First-principles data

| Compound | Space group | System | Theory | Result |
|---|---|---|---|---|
| ordered Hg0.125Zn0.875Te | Pm | -1.5% biaxial strain in the (010) plane | r2SCAN | distance from Zn to its farthest first-shell neighbor 2.663 angstrom; strain perpendicular to the (010) plane 1.140 % |
| ordered Cd0.375Hg0.375Zn0.25Se | Cmm2 | +2.4% biaxial strain in the (001) plane | PBEsol | distance from Zn to its farthest first-shell neighbor 2.474 angstrom; strain perpendicular to the (001) plane -3.475 % |
| Au7Zn | P2/m | +1.5% uniaxial strain along [010] | PBEsol | distance from Zn to its farthest first-shell neighbor 2.964 angstrom; mean lateral strain ε_lat -0.624 % |
| Mg5AgAuZn5 | Pm | -1% biaxial strain in the (010) plane | PBEsol | distance from Zn to its farthest first-shell neighbor 3.093 angstrom; strain perpendicular to the (010) plane 1.453 % |